A freestanding 2.96-nm-thick (101)-oriented thin film of moly disilicide (space group I4/mmm) (30 atomic layers, both faces Si-terminated and cut 0.99 Å above the next Mo layer) was studied in PBEsol on rescaled r2SCAN geometries (remark: not checked against measurements), where its excess energy with respect to bulk at 0 K equals 0.141 eV per atom and its excess energy per unit nominal surface area at 0 K equals 2.51 J m-2. Within RPBE on rescaled PBEsol geometries, a free-standing 1.19 nm thick (0001) film of Co (space group P63/mmc) (6 atomic layers) (remark: not checked against measurements) is found to have an excess energy with respect to bulk at 0 K of 0.212 eV per atom and an excess energy per unit nominal surface area at 0 K of 1.86 J m-2. A freestanding 1.14-nm-thick (110)-oriented thin film of copper (space group Fm-3m) (9 atomic layers) was studied in PBEsol on rescaled r2SCAN geometries (remark: not checked against measurements), where its excess energy with respect to bulk at 0 K equals 0.234 eV per atom and its excess energy per unit nominal surface area at 0 K equals 1.88 J m-2. Within PBEsol on rescaled r2SCAN geometries, a freestanding 0.5-nm-thick (100)-oriented thin film of niobium monophosphide (space group I41md) (3 atomic layers) (remark: not checked against measurements) is found to have an excess energy with respect to bulk at 0 K of 1.155 eV per atom and an excess energy per unit nominal surface area at 0 K of 2.94 J m-2. Within RPBE on rescaled r2SCAN geometries, a freestanding 1.27-nm-thick (10-10)-oriented thin film of tantalum(III) nitride (space group P-6m2) (10 atomic layers, unlike faces with the top one Ta-terminated) (remark: not checked against measurements) is found to have an excess energy with respect to bulk at 0 K of 0.269 eV per atom and an excess energy per unit nominal surface area at 0 K of 2.50 J m-2. Within RPBE on rescaled r2SCAN geometries, a freestanding 0.47-nm-thick (111)-oriented thin film of metallic silver (space group Fm-3m) (2 atomic layers) (remark: not checked against measurements) is found to have an excess energy with respect to bulk at 0 K of 0.258 eV per atom and an excess energy per unit nominal surface area at 0 K of 0.54 J m-2. An isolated [111] nanowire with a diameter of 1.58 nm, made of aluminium (space group Fm-3m) (85 atoms per repeat) was studied in RPBE on rescaled r2SCAN geometries (remark: not checked against measurements), where its excess energy with respect to bulk at 0 K equals 0.241 eV per atom and its excess energy per unit nominal surface area at 0 K equals 0.92 J m-2. A freestanding 1.49-nm-thick (0001)-oriented thin film of elemental ruthenium (space group P63/mmc) (7 atomic layers) was studied in DFT-r2SCAN (remark: not checked against measurements), where its excess energy with respect to bulk at 0 K equals 0.319 eV per atom and its excess energy per unit nominal surface area at 0 K equals 2.82 J m-2. An isolated [110] nanowire with a diameter of 1.2 nm, made of ruthenium monoaluminide (space group Pm-3m) (36 atoms per repeat, as Al18Ru18) was studied in RPBE on rescaled r2SCAN geometries (remark: not checked against measurements), where its excess energy with respect to bulk at 0 K equals 0.676 eV per atom and its excess energy per unit nominal surface area at 0 K equals 2.39 J m-2. An isolated [2-1-10] nanowire with a diameter of 0.46 nm, made of vanadium disilicide (space group P6222) (6 atoms per repeat, as V2Si4) was studied in PBEsol on rescaled r2SCAN geometries (remark: not checked against measurements), where its excess energy with respect to bulk at 0 K equals 1.522 eV per atom and its excess energy per unit nominal surface area at 0 K equals 2.25 J m-2. Within RPBE on rescaled r2SCAN geometries, a freestanding 0.22-nm-thick (100)-oriented thin film of cobalt monosilicide (space group P213) (4 atomic layers, both faces Co/Si-terminated and cut 0.87 Å above the next Co/Si layer) (remark: not checked against measurements; the relaxation wasn't fully converged) is found to have an excess energy with respect to bulk at 0 K of 1.040 eV per atom and an excess energy per unit nominal surface area at 0 K of 1.68 J m-2. A free-standing 0.46 nm thick (111) film of TiAl (space group P4/mmm) (indices of the four-atom cell, 2 atomic layers) was studied in PBEsol on rescaled r2SCAN geometries (remark: not checked against measurements), where its excess energy with respect to bulk at 0 K equals 0.819 eV per atom and its excess energy per unit nominal surface area at 0 K equals 1.91 J m-2. A free-standing 0.81 nm diameter [10-10] nanowire of MoP (space group P-6m2) (20 atoms per repeat, as Mo10P10) was studied in RPBE on rescaled r2SCAN geometries (remark: not checked against measurements; partly reconstructed from the ideal cut), where its excess energy with respect to bulk at 0 K equals 0.935 eV per atom and its excess energy per unit nominal surface area at 0 K equals 2.08 J m-2. Within DFT-r2SCAN, an isolated [110] nanowire with a diameter of 0.61 nm, made of titanium trialuminide (space group I4/mmm) (D022 structure, 10 atoms per repeat, as Al7Ti3) (remark: not checked against measurements; magnetic here, unlike the bulk, perhaps spuriously) is found to have an energy per atom relative to the bulk crystal at 0 K (excess atoms referenced to Ti metal) of 1.298 eV per atom and a nominal-area surface energy γ (0 K, excess atoms at the chemical potential of bulk Ti metal) of 2.02 J m-2. A free-standing 0.9 nm thick (111) film of Pt (space group Fm-3m) (4 atomic layers) was studied in RPBE on rescaled PBEsol geometries (remark: not checked against measurements), where its excess energy with respect to bulk at 0 K equals 0.271 eV per atom and its excess energy per unit nominal surface area at 0 K equals 1.26 J m-2. An isolated [111] nanowire with a diameter of 0.84 nm, made of cobalt monoaluminide (space group Pm-3m) (24 atoms per repeat, as Al12Co12) was studied in r2SCAN on rescaled PBEsol geometries (remark: not checked against measurements), where its excess energy with respect to bulk at 0 K equals 0.900 eV per atom and its excess energy per unit nominal surface area at 0 K equals 2.69 J m-2.